DFT results

Si3N4 on Si(001), Si atom (bonded to 4 Si at 2.35 to 2.38 Å; 3.8 Å from the defect's centre; 9.3 Å into the Si from the interface) at a Si vacancy (charge 0; 9.3 Å into the Si from the interface) in a stack
functional: PBEsol ΔSCF on HSE06 geometries
remark: atoms' shifts narrowly missed their lab check; one small model of the interface; the frozen core made Si's shifts 12% too large in test molecules
Si 2p core-level shift relative to the same atom in the defect-free structure: -0.15 eV
initial-state term of ΔEB(Si 2p) relative to the same atom in the defect-free model: -0.08 eV
ΔEB^final(Si 2p), screening term only, vs. the same atom without the defect: -0.07 eV

interface model of orthorhombic Hf0.5Zr0.5O2(100) on a-SiO2, Si atom (bonded to 3 O at 1.63 to 1.70 Å and 1 Si at 2.40 Å; 1.3 Å from the defect's centre; 0.7 Å into the amorphous SiO2 from the interface) at an O vacancy (charge 0; 1.9 Å into the amorphous SiO2 from the interface) in a stack
functional: r2SCAN ΔSCF on HSE06 geometries
remark: atoms' shifts narrowly missed their lab check; one small model of the interface; the alloy is an ordered stand-in; the frozen core made Si's shifts 12% too large in test molecules
Si 2p core-electron binding energy shift (ΔCEBE), zeroed at the interior average of the amorphous SiO2 film without the defect: -0.67 eV

SiO2 on Si(001), Si atom (bonded to 3 Si at 2.28 to 2.33 Å; 2.7 Å from the defect's centre; 2.2 Å into the Si from the interface) at C on Si's site with added H (charge -1; 3.8 Å into the Si from the interface) in a stack
functional: r2SCAN ΔSCF on HSE06 geometries
remark: atoms' shifts narrowly missed their lab check; one small model of the interface; the frozen core made Si's shifts 12% too large in test molecules
ΔBE(Si 2p) vs. the interior mean of defect-free Si: -1.59 eV

Si4O5N2-covered Si(001), Si atom (bonded to 3 O at 1.59 to 1.63 Å and 1 N at 1.72 Å; 3.0 Å from the defect's centre; 0.9 Å into the amorphous Si4O5N2 from the interface) at an N vacancy (charge 0; spin moment 1 μB; 3.0 Å into the amorphous Si4O5N2 from the interface) in a stack
functional: HSE06 ΔSCF
remark: atoms' shifts narrowly missed their lab check; one small model of the interface; the mean of any spin-split line; atoms move off their sites; the frozen core made Si's shifts 12% too large in test molecules
Si 2p core-level shift relative to the same atom in the defect-free structure: 0.42 eV

HfO2/SiO2 bilayer on (001)-oriented Si0.75Ge0.25 epitaxially strained to the Si lattice, Si atom (bonded to 2 O at 1.61 to 1.89 Å, 1 S at 2.06 Å and 1 Si at 2.35 Å; bonded to the added S; at the Si0.75Ge0.25/SiO2 interface at the channel's upper face) at a Si dangling bond (backed by one Ge, one O and one Si) with added S (charge +1; at the Si0.75Ge0.25/SiO2 interface at the channel's upper face) in a stack
functional: HSE06 ΔSCF
remark: atoms' shifts narrowly missed their lab check; one small model of the interface; the alloy is an ordered stand-in; the defect has rebonded away from its first site; the frozen core made Si's shifts 12% too large in test molecules
Si 2p core-level shift relative to the same atom in the defect-free structure: 1.98 eV

Si2N2O on Si(001), Si atom (bonded to 2 O at 1.62 to 1.66 Å, 1 N at 1.73 Å and 1 Si at 2.59 Å; 1.3 Å from the defect's centre; 3.3 Å into the amorphous Si2N2O from the interface) at an O vacancy (charge 0; 2.8 Å into the amorphous Si2N2O from the interface) in a stack
functional: r2SCAN ΔSCF on HSE06 geometries
remark: atoms' shifts narrowly missed their lab check; one small model of the interface; the frozen core made Si's shifts 12% too large in test molecules
Si 2p core-level shift relative to the same atom in the defect-free structure: -0.82 eV

SiO2 on Si0.5Ge0.5(001) strained to Si, Si atom (bonded to 2 Si at 2.31 to 2.34 Å and 1 Ge at 2.44 Å; 0.0 Å from the defect's centre; 0.7 Å into the Si0.5Ge0.5 from the interface) at a Si dangling bond (backed by two Si and one Ge, a centre of the Pb family) (charge -1; 0.7 Å into the Si0.5Ge0.5 from the interface) in a stack
functional: r2SCAN ΔSCF on HSE06 geometries
remark: atoms' shifts narrowly missed their lab check; one small model of the interface; the alloy is an ordered stand-in; the frozen core made Si's shifts 12% too large in test molecules
Si 2p core-level shift relative to the same atom in the defect-free structure: -1.42 eV

monoclinic HfO2(001) slab supported on non-crystalline SiO2, Si atom (bonded to 3 O at 1.61 to 1.67 Å and 1 Si at 2.38 Å; 1.4 Å from the defect's centre; 0.9 Å into the amorphous SiO2 from the interface) at an O vacancy (charge 0; 1.9 Å into the amorphous SiO2 from the interface) in a stack
functional: PBEsol ΔSCF on HSE06 geometries
remark: atoms' shifts narrowly missed their lab check; one small model of the interface; the frozen core made Si's shifts 12% too large in test molecules
Si 2p core-electron binding energy shift (ΔCEBE), zeroed at the interior average of the amorphous SiO2 film without the defect: -1.34 eV
initial-state Si 2p CLS vs. the mean line of the defect-free a-SiO2 interior: -0.51 eV
final-state contribution to the Si 2p core-level shift relative to the mean line inside defect-free amorphous SiO2: -0.83 eV

HfO2/SiO2 on Si(001), Si atom (bonded to 4 O at 1.60 to 1.63 Å; bonded to the added O; 1.7 Å into the amorphous SiO2 from the SiO2/HfO2 interface nearest the channel's upper face) at interstitial O (charge -2; 3.1 Å into the amorphous SiO2 from the SiO2/HfO2 interface nearest the channel's upper face) in a stack
functional: HSE06 ΔSCF
remark: atoms' shifts narrowly missed their lab check; one small model of the interface; includes a wider rearrangement of the stack; atoms move off their sites; the frozen core made Si's shifts 12% too large in test molecules
Si 2p core-level shift relative to the same atom in the defect-free structure: -0.63 eV

4H-SiC, Mg-Si pair (MgSi–SiC), 4H polytype, charge 0, on the Si site with 4 C at 1.88 to 1.89 Å and the C site with 4 Si at 1.89 Å, atom: Si with 3 Si at 2.20 Å and 1 Mg at 2.44 Å, part of the defect
functional: PBEsol ΔSCF on r2SCAN geometries
remark: such values missed their lab check; the frozen core may make Si's shifts 10 to 20% too large; less sure, as charge may have moved towards the hole
Si 2p core-level shift with respect to the site-averaged pristine bulk value: -1.63 eV

SiO2-on-Si3N4 structure, Si atom (bonded to 1 O at 1.65 Å and 3 N at 1.72 to 1.76 Å; 3.0 Å from the defect's centre; 1.8 Å into the amorphous Si3N4 from the interface) at an N dangling bond (backed by two Si) with Se in place of the N (charge 0; 4.2 Å into the amorphous Si3N4 from the interface) in a stack
functional: PBEsol ΔSCF on HSE06 geometries
remark: atoms' shifts narrowly missed their lab check; one small model of the interface; the frozen core made Si's shifts 12% too large in test molecules
Si 2p core-electron binding energy shift (ΔCEBE), zeroed at the interior average of the amorphous Si3N4 film without the defect: 0.34 eV
initial-state Si 2p CLS vs. the mean line of the defect-free a-Si3N4 interior: 0.12 eV
final-state contribution to the Si 2p core-level shift relative to the mean line inside defect-free amorphous Si3N4: 0.22 eV

cubic BAs, Si-Si pair (SiAs–SiB), charge 0, atom: Si with 1 Si at 2.24 Å and 3 As at 2.28 Å, part of the defect
functional: r2SCAN ΔSCF
remark: such values missed their lab check; one k-point can split like atoms by about 0.3 eV; the frozen core may make Si's shifts 10 to 20% too large
Si 2p core-level binding energy shift relative to substitutional Si on the B site in charge state +1: -0.98 eV
initial-state component of the Si 2p XPS chemical shift, referenced to silicon substituting for boron in the +1 charge state: -1.05 eV
final-state screening term in ΔEB(Si 2p) relative to Si_B(q = +1): 0.07 eV

slab of GaN with SiO2-covered polar faces, added Si atom (bonded to 3 N at 1.88 to 1.93 Å; 0.6 Å into the GaN from the interface at the Ga face (0001) of GaN) at a Ga dangling bond (backed by three N) with Si in place of the Ga (charge 0; 0.6 Å into the GaN from the interface at the Ga face (0001) of GaN) in a stack
functional: HSE06 ΔSCF
remark: atoms' shifts narrowly missed their lab check; one small model of the interface; the frozen core made Si's shifts 12% too large in test molecules; includes this model's interface dipole
Si 2p core-electron binding energy shift (ΔCEBE), zeroed at the interior average of the amorphous SiO2 film without the defect: -2.50 eV

C-type Y2O3, Ca-Si pair (CaY–SiY), charge 0, on the Y site with 6 O at 2.25 to 2.33 Å, atom: Si with 4 O at 1.67 to 1.69 Å, part of the defect
functional: r2SCAN ΔSCF
remark: such values missed their lab check; the frozen core may make Si's shifts 10 to 20% too large
Si 2p core-level binding energy shift relative to substitutional Si on the Y site in charge state +1: -0.29 eV
initial-state component of the Si 2p XPS chemical shift, referenced to silicon substituting for yttrium in the +1 charge state: -0.30 eV
final-state screening term in ΔEB(Si 2p) relative to Si_Y(q = +1): 0.01 eV

SiO2/4H-SiC (polar faces, model 3), Si atom (bonded to 1 H at 1.81 Å and 3 C at 1.84 to 1.86 Å; bonded to the added H; 5.9 Å into the 4H-SiC from the interface at the Si face (0001) of 4H-SiC) at interstitial H (charge +1; 4.5 Å into the 4H-SiC from the interface at the Si face (0001) of 4H-SiC) in a stack
functional: PBEsol ΔSCF on HSE06 geometries
remark: atoms' shifts narrowly missed their lab check; one small model of the interface; the frozen core made Si's shifts 12% too large in test molecules
Si 2p XPS peak shift toward higher binding energy relative to the mean line inside defect-free 4H-SiC: 0.97 eV
initial-state Si 2p CLS vs. the mean line of the defect-free 4H-SiC interior: 1.03 eV
Si 2p final-state shift with respect to the mean line in the interior of pristine 4H-SiC: -0.06 eV

ZrO2/SiO2 on Si(001), Si atom (bonded to 3 Si at 2.35 to 2.42 Å; 0.0 Å from the defect's centre; 0.4 Å into the Si from the Si/SiO2 interface at the channel's lower face) at a Si dangling bond (backed by three Si) (charge -1; 0.4 Å into the Si from the Si/SiO2 interface at the channel's lower face) in a stack
functional: PBEsol ΔSCF on HSE06 geometries
remark: atoms' shifts narrowly missed their lab check; one small model of the interface; the frozen core made Si's shifts 12% too large in test molecules
Si 2p core-level shift relative to the same atom in the defect-free structure: -1.17 eV
initial-state term of ΔEB(Si 2p) relative to the same atom in the defect-free model: -0.90 eV
ΔEB^final(Si 2p), screening term only, vs. the same atom without the defect: -0.27 eV

Hf0.5Zr0.5O2 on Si(001) with an interfacial SiO2 layer, Si atom (bonded to 3 O at 1.62 to 1.67 Å and 1 Si at 2.42 Å; 1.3 Å from the defect's centre; 1.1 Å into the amorphous SiO2 from the SiO2/Hf0.5Zr0.5O2 interface nearest the channel's lower face) at an O vacancy (charge 0; 2.3 Å into the amorphous SiO2 from the SiO2/Hf0.5Zr0.5O2 interface nearest the channel's lower face) in a stack
functional: HSE06 ΔSCF
remark: atoms' shifts narrowly missed their lab check; one small model of the interface; includes a wider rearrangement of the stack; the frozen core made Si's shifts 12% too large in test molecules
Si 2p core-level shift relative to the same atom in the defect-free structure: -1.11 eV

pseudomorphic Si on Si0.75Ge0.25(001), Si atom (bonded to 4 Si at 2.35 to 2.37 Å; 2.9 Å from the defect's centre; 7.6 Å into the Si0.75Ge0.25 from the interface) at interstitial H (charge -1; 7.7 Å into the Si0.75Ge0.25 from the interface) in a stack
functional: r2SCAN ΔSCF on HSE06 geometries
remark: atoms' shifts narrowly missed their lab check; one small model of the interface; the frozen core made Si's shifts 12% too large in test molecules
Si 2p core-level shift relative to the same atom in the defect-free structure: -0.28 eV

HfO2/SiO2 bilayer on (001)-oriented Si0.5Ge0.5 epitaxially strained to the Si lattice, Si atom (bonded to 3 O at 1.62 to 1.67 Å and 1 Si at 2.50 Å; 1.4 Å from the defect's centre; 2.4 Å into the amorphous SiO2 from the Si0.5Ge0.5/SiO2 interface at the channel's upper face) at an O vacancy (charge 0; 2.3 Å into the amorphous SiO2 from the Si0.5Ge0.5/SiO2 interface at the channel's upper face) in a stack
functional: r2SCAN ΔSCF on HSE06 geometries
remark: atoms' shifts narrowly missed their lab check; one small model of the interface; the alloy is an ordered stand-in; the frozen core made Si's shifts 12% too large in test molecules; includes this model's interface dipole
Si 2p XPS chemical shift relative to the average binding energy inside defect-free Si0.5Ge0.5: 3.14 eV

monoclinic HfO2 in P21/c, Ba on Hf's site next to Si on Hf's site, charge -2, atom: Si with 5 O at 1.65 to 1.89 Å, part of the defect
functional: PBEsol ΔSCF on r2SCAN geometries
remark: such values missed their lab check; the frozen core may make Si's shifts 10 to 20% too large
Si 2p core-level binding energy shift relative to substitutional Si on the Hf site in charge state 0: -0.45 eV

CuAu-I ordered InGaAs2 in P-4m2, Si on Ga's site next to a vacancy of As, In and Ga in alternate (001) planes (the real alloy is mostly random), charge 0, atom: Si with 3 As at 2.44 to 2.47 Å, part of the defect
functional: HSE06 ΔSCF on r2SCAN geometries
remark: such values missed their lab check; one k-point can split like atoms by about 0.3 eV; the frozen core may make Si's shifts 10 to 20% too large
Si 2p core-level binding energy shift relative to substitutional Si on the Ga site in charge state +1: -1.43 eV

SiO2 on Si0.75Ge0.25(001) strained to Si, Si atom (bonded to 1 H at 1.48 Å, 2 O at 1.63 to 1.64 Å and 1 Si at 2.36 Å; bonded to the added H; 0.1 Å into the Si0.75Ge0.25 from the interface) at interstitial H (charge 0; spin moment 1 μB; 0.9 Å into the amorphous SiO2 from the interface) in a stack
functional: r2SCAN ΔSCF on HSE06 geometries
remark: atoms' shifts narrowly missed their lab check; one small model of the interface; the alloy is an ordered stand-in; the mean of any spin-split line; the frozen core made Si's shifts 12% too large in test molecules
Si 2p core-level shift relative to the same atom in the defect-free structure: 0.21 eV

a-HfO2/a-SiO2 capacitor with TiN(001) top and bottom electrodes and an extra 1.7 O atoms per nm², Si atom (bonded to 3 O at 1.66 to 1.69 Å and 1 Ti at 2.87 Å; 1.1 Å from the defect's centre; 3.0 Å into the amorphous SiO2 from the electrode's outer plane) at an O vacancy (2.0 Å into the amorphous SiO2 from the electrode's outer plane) in a stack
functional: PBEsol ΔSCF on r2SCAN geometries
remark: atoms' shifts narrowly missed their lab check; one small model of the interface; the stack has a lower, rebuilt form; the shift's zero is unsure by a few tenths of an eV; the frozen core made Si's shifts 12% too large in test molecules
Si 2p XPS chemical shift from the mean binding energy 3–5.5 Å from the metal electrode in defect-free amorphous SiO2: -2.02 eV
initial-state contribution to the Si 2p core-level shift relative to the average line 3 to 5.5 Å from the metal in defect-free amorphous SiO2: -1.09 eV
screening part of the Si 2p XPS chemical shift, measured from the mean line position 3–5.5 Å away from the metal in amorphous SiO2 with the defect absent: -0.93 eV

zinc-blende AlAs in F-43m, Be on Al's site next to Si on Al's site, charge 0, atom: Si with 4 As at 2.38 to 2.41 Å, part of the defect
functional: r2SCAN ΔSCF
remark: such values missed their lab check; one k-point can split like atoms by about 0.3 eV; the frozen core may make Si's shifts 10 to 20% too large; less sure, as charge may have moved towards the hole
Si 2p core-level binding energy shift relative to substitutional Si on the Al site in charge state +1: -0.36 eV
final-state screening term in ΔEB(Si 2p) relative to Si_Al(q = +1): 0.01 eV